DFT results

Q: What does GAM give for a neutral Cu-on-Mg antisite in Mg2YCu9 (C2/m) (36-atom cell, from the pure elements) (remark: doubtful: it includes the strain energy of another functional's geometry)?
A: The formation enthalpy is 0.3 eV.